Computed values

r2SCAN gives Ti₂Nb (I4/mmm, #139) a largest spin moment within a sphere of 0.88 μB. r2SCAN predicts that Y₂RuSi₂ (P4/mbm, #127) has a nearest neighbours (Si–Si) of 2.46 Å, a nearest neighbours (Ru–Si) of 2.61 Å and a nearest neighbours (Y–Si) of 2.82 Å. r2SCAN predicts that Na₂SnH₂F₈ (C2/m, #12) has a mean electron mass of 0.73 electron masses. r2SCAN predicts that YV₂B₆ (P6/mmm, #191) has a reflectance (450 nm) of 48 %, a reflectance (550 nm) of 50 %, a reflectance (633 nm) of 51 % and a reflectance (650 nm) of 51 %. r2SCAN gives IrSbP (P2₁/c, #14) an elastic constant (C44) of 100 GPa, an elastic constant (C55) of 93.5 GPa, an elastic constant (C66) of 122 GPa, an elastic constant (C15) of 17.5 GPa, an elastic constant (C25) of -21.8 GPa and an elastic constant (C35) of -22.1 GPa. r2SCAN predicts that Zn₅Al (Cmmm, #65) has an interband ε2 (0.5 eV) of 139, an interband ε2 (0.75 eV) of 32, an interband ε2 (1 eV) of 13, an interband ε2 (1.25 eV) of 6.7, an interband ε2 (1.5 eV) of 4.2 and an interband ε2 (2 eV) of 3.0. r2SCAN predicts that La₂Pt₄Ga₃Ge (P4̄m2, #115) has a mean Bader charge (La) of 1.68 e, a mean Bader charge (Pt) of -1.24 e, a mean Bader charge (Ga) of 0.47 e and a mean Bader charge (Ge) of 0.20 e. HSE06 gives Ra₂LaCu₂TaO₈ (P4/mmm, #123) a theoretical band gap of 2.53 eV. r2SCAN predicts that NaLu(SO₄)₂ (P2₁/m, #11) has an energy above hull of 0.0 meV/atom, a cohesive energy of 5.05 eV/atom and a density of 4.34 g/cm³. r²SCAN shifted to the HSE06 gap predicts that Co₅MnSe₈ (F4̄3m, #216) has a direct absorption at 589 nm of 44 per μm and an efficiency of an ideal solar cell 0.5 μm thick by direct absorption of 15.1 %. r²SCAN+rVV10 predicts that Ba₃V₂S₈ (R3̄m, #166) has a bulk modulus of 44 GPa. r2SCAN gives Ir2FeSi (P4/mmm) a sizes of spin moments (with spin-orbit coupling, Ir) of 0.17 μB and a sizes of spin moments (with spin-orbit coupling, Fe) of 3.32 μB. r2SCAN predicts that SrMg₂Ga₄Al (R3̄m, #166) has an electrons per atom (filled shells, Ga 4s) of 1.4, a band centre from the Fermi level (filled shells, Ga 4s) of -5.80 eV, an electrons per atom (filled shells, Ga 4p) of 2.5, a band centre from the Fermi level (filled shells, Ga 4p) of -2.87 eV, an electrons per atom (filled shells, Al 3p) of 2.1 and a band centre from the Fermi level (filled shells, Al 3p) of -4.95 eV. r²SCAN+rVV10 gives LaAg(IO₃)₄ (Cc, #9) a mean Bader basin volume (Ag) of 18.8 Å³, a mean Bader basin volume (La) of 17.8 Å³, a mean Bader basin volume (I) of 16.8 Å³ and a mean Bader basin volume (O) of 15.1 Å³. r2SCAN predicts that RuPdGa2 (P4/mmm) has a states at the Fermi level per eV per atom of its element (Ru 4d) of 0.56, a states at the Fermi level per eV per atom of its element (Pd 4d) of 0.23, a states at the Fermi level per eV per atom of its element (Ga 4s) of 0.057 and a states at the Fermi level per eV per atom of its element (Ga 4p) of 0.17. r2SCAN gives CoNiPt (Imm2, #44) a mean Bader basin volume (Co) of 10.1 Å³, a mean Bader basin volume (Ni) of 10.5 Å³ and a mean Bader basin volume (Pt) of 16.6 Å³.